Calculated properties

| Crystal | Case | Theory | Remark | Result |
|---|---|---|---|---|
| single Re atom on free-standing monolayer 1H-MoSe$_{2}$ with a single Mo vacancy | - | r2SCAN+rVV10 | this method missed its lab check | energy of the Re atom at its global minimum site, bulk Re as reference -4.19 eV; ΔE$_{min}$ (ref. adatom on pristine sheet) -10.83 eV |
| H-covered Si(001)-(2×1) with rebonded SB step edges, apart from the reacting sites | reaction GeH4(g) → GeH3* + H* (dissociative adsorption) at two neighbouring rebonded atoms at a step's foot (bare Ge and bare Ge), 4.73 nm² cell | transition-state theory on rev-vdW-DF2//r2SCAN+rVV10 | r2SCAN+rVV10 missed its lab check on barriers | lg(r/s⁻¹) per free surface site, gas → TS, 1 Torr, 600 °C 4.5; lg(r/s⁻¹) per free surface site, gas → TS, 1 Torr, 800 °C 4.3; lg(r/s⁻¹) per free surface site, gas → TS, 1 Torr, 1000 °C 4.2; log10 k$_{ads}$→TS (k in s⁻¹) at 400 °C 11.0; log10 k$_{ads}$→TS (k in s⁻¹) at 600 °C 11.2; log10 k$_{ads}$→TS (k in s⁻¹) at 800 °C 11.3 |
| (0001) surface of 4H-polytype SiC after F displaces 1.0 OH per nm² from an adlayer of one OH on each top Si | reaction OH(surface) + 1/2 F2(g) → F(surface) + 1/2 O2(g) + 1/2 H2(g), 0.98 nm² cell | r2SCAN+rVV10 | this method missed its lab check on metals; on the hexagonally stacked one of this polytype's two terraces; the starting surface has a lower form | avg. reaction energy, zero to current coverage -0.51 eV |
| methylated amorphous SiO2 (a model of SiOCH), with 2.8 Si-CH3 and 1.4 OH per nm² | reaction CF3COOH → O2CCF3* + H* (opening one of the surface's Si-O bonds), 1.45 nm² cell | optB88-vdW//r2SCAN+rVV10 | r2SCAN+rVV10 missed its lab check on barriers; one patch of a glass that a learned potential made; the slab may have a lower form | activation barrier from the adsorbed state 1.54 eV; transition-state energy relative to the separated reactants 0.66 eV |
| the aqueous equilibrium [TiCl(H2O)5]²⁺ + Cl⁻ ⇌ [TiCl2(H2O)4]⁺ + H2O | - | ωB97M-V/C-PCM//B3LYP-D4 with no outer waters | the same calculation in ωB97M-V/SMD missed its lab check | log10 of the stability constant at 25 °C 7.8 |
| bare Rh(111) surface | N atom (bonded to N, and to Rh of the surface) of intact adsorbed N2, coverage 1.01 per nm² | PBEsol ΔSCF on r2SCAN+rVV10 geometries | - | binding energy E$_{b}$ of the nitrogen 1s level with respect to the Fermi energy after calibration to one experimental line 400.47 eV |
| single W atom adsorbed on the Ru(0001) surface at 1/4 ML C coverage | - | r2SCAN+rVV10 | this method missed its lab check on metal adatoms; the adatom is metastable, as it's lower once it enters or rearranges the surface; the added element's arrangement is assumed | ΔE$_{ads}$ from the free atom (negative = exothermic) -6.899 eV |
| splitting of chemisorbed SiH$_{2}$Br into adsorbed SiH$_{2}$ and a bromine adatom on Si-terminated C54-type TiSi$_{2}$(111) | - | optB88-vdW//rev-vdW-DF2 | not checked against measurements | reaction energy at infinite separation of the adsorbed species -0.05 eV |
| monoclinic ZrO$_{2}$ | tellurium replacing oxygen, on the O site with 4 Zr neighbours at a mean 2.21 Å, net spin 1 μB at charge +3 and 0 μB at charge +2, in a metastable form at charge +2 | r2SCAN | it has rearranged away from the named sites; one charge is never the lowest (negative U); this method missed its lab check | (2+/3+) thermodynamic transition level above the valence band edge 1.74 eV; (2+/3+) thermodynamic transition level below the conduction band edge 2.42 eV |
| a 4-atom Mg cluster on bare TiN(111), ending in Ti | unreacted with the surface | PBEsol | the same calculation in r2SCAN+rVV10 missed its lab check; the slab's magnetism may be an artefact | energy of the heaped or upright form less the flat-lying form 1.46 eV |
| H interstitial in low-density amorphous InGaZnO$_{4}$ (5.53 g/cm³) | - | HISS + transition-state theory with r2SCAN prefactors | a learned potential made the glass; the activation energy is too high, to judge by measurements | standard deviation among samples of the activation energy of the defect diffusivity D, charge +1, 100 to 400 °C 0.17 eV |
| amorphous In-Ga-Zn oxide (In:Ga:Zn = 3:1:2) | O atom (bonded to 2 In, 1 Ga and 1 Zn; 2.87 Å from the defect) at an O vacancy holding one H (charge +1; as H on metal; the missing O was bonded to 3 In; nearest metals In at 2.0 Å, In at 2.0 Å, In at 2.2 Å, Ga at 3.5 Å and Zn at 3.7 Å) | HSE06 on r2SCAN geometries | such values missed their lab check; a learned potential made the glass | ¹⁷O C_Q 2.96 MHz |